With HSE06 hybrid DFT, we obtain for CdAgBr<sub>3</sub> (R-3) a formation energy of -0.8 eV per atom.